Computed values

WMoTe3Se (space group P3m1) by r²SCAN+rVV10 => ab-plane hole mass 0.55 mₑ
Cr2NiNa3S6 (space group C2/m) by r2SCAN => hole effective mass along a 1.6 mₑ, hole mass along the b-axis 1.9 mₑ, hole effective mass perpendicular to the ab plane 5.8 mₑ
NpScLiS4 (space group Imma) by r2SCAN => hole mass along the b-axis 2.1 mₑ, hole effective mass along the c axis 8.2 mₑ, hole effective mass along a 15 mₑ
LaLi2IO6 (space group R-3) by r2SCAN => ab-plane hole mass 5.0 mₑ, hole effective mass along the c axis 2.0 mₑ